Simulation summary

We ran r²SCAN on Zr2Al2P2F7 (No. 139) and found that its ρ_calc is 3.82 g/cm^3, its E_coh per atom is 5.56 eV per atom and its density of states at the Fermi level is 0.137 per eV per atom.